First-principles data

hybrid DFT (HSE06) gives MgVO3 in Cmcm (remark: doubtful) a computed widest gap near the Fermi level of 4.092 eV.

vdW-DF-cx predicts that VNi₃ (0001) in P6₃/mmc (8.2 Å film) has a density of states within about 0.2 eV of the Fermi level of 0.912 states/eV per atom.